Computed values

At the PBEsol level, phosphorus at the silicon position in titanium disilicide (TiSi₂) (Cmcm) (Si (4c), 1NN: Si, 2.51 Å) (remark: not checked against measurements) shows a formation energy relative to that of P's most stable site (extreme Ti-rich limit, where a native defect costs no energy) of 0.17 eV, a formation energy relative to that of P's most stable site (extreme Si-rich limit, where a native defect costs no energy) of 0.17 eV and a formation energy relative to that of P's most stable site (chemical potentials midway between their two extremes) of 0.17 eV.
At the r2SCAN level, V on Si's site at the Si core of the basal 90° Shockley partial in SiC (P63mc) (4H polytype, Burgers vector 1/3⟨1-100⟩, line along ⟨11-20⟩, glide plane (0001), core structure: glide set, with the double-period reconstruction, one defect per 12.3 Å of line) shows a distance from V to its nearest atom (in the bulk, charge 0) of 1.96 Å, a Löwdin charge of V (in the bulk, charge 0) of 1.13 e, a Hirshfeld moment of V (in the bulk, charge 0) of 0.92 μB and a relaxation volume (in the bulk, charge 0) of 3.9 Å³.